crystal, system, theory, remark, etch product desorption energy [eV]
"fluorinated (0001)-oriented alpha-phase Al2O3, fluorine areal density 10.2×10¹⁴ cm⁻²", "reaction Al(hfac)3* → Al vacancy + Al(hfac)3(g) at a top Al atom (originally bonded to 3 F and 3 O), for a reconstructed variant of the surface, lateral cell area 1.37 nm²", RPBE//r²SCAN+rVV10, "not checked against measurements; a state may be metastable; crowded by its periodic images; the starting site has a lower form; the surface has many rebuilt forms, and lower ones may exist", 0.34